DFT results

Q: What does SG4 give for CsLiTlBi (space group R3m)?
A: The computed maximum bandgap in the neighbourhood of the Fermi energy is 0.336 eV and the computed ε(lowest unoccupied) − ε(highest occupied) is 0.336 eV.

Task: estimate the MACE-MPA-0+D3(BJ) (machine-learned potential) result for a neutral yttrium-on-magnesium antisite defect in HgMgTlY (space group F4̄3m) (32 atoms per supercell, pure elements as reference).
Answer: energy of formation -0.1 eV

Q: What does HISS give for a neutral copper vacancy in AuCu₄Hf (space group F4̄3m) (calculated in a cell of 24 atoms)?
A: The N(E) within ~0.4 eV of E_F is 0.298 states/eV per atom.

Q: What does rev-vdW-DF2 give for a (001) thin film of B₂MoNi (ca. 13 Å thick, in the ordered crystal's own setting, outermost Ni sites occupied by Pt)?
A: The N(E) within ~0.2 eV of E_F is 0.390 states/eV per atom.

Task: estimate the DFT-r2SCAN result for indium incorporated on the germanium sublattice (next to 1 Ni, 3 Ru and 5 Ti) in Ge₂NiRuTi₂ (space group Pmn2₁) (substituted fraction x = 1/8).
Answer: substitution energy 2.1 eV

Task: estimate the DFT-PBEsol result for a neutral chromium vacancy (site 1 of 2) in Cr₂N₅TiW₂ (space group P3m1) (40 atoms per supercell, pure elements as reference) (remark: doubtful: the cells may be in different spin or electronic states, so their differences needn't come from the stated change).
Answer: energy of formation -0.1 eV

Task: estimate the DFT-PBEsol result for Pt₁₆Si₉Zn₂ (space group Cm) (pair in the middle configuration).
Answer: N(E) within ~0.4 eV of E_F 0.260 states/eV per atom

Task: estimate the DFT-PBEsol result for a neutral Nb vacancy in NbCr4Ga (space group F-43m) (24-atom cell).
Answer: N(E) within ~0.4 eV of E_F 0.862 states/eV per atom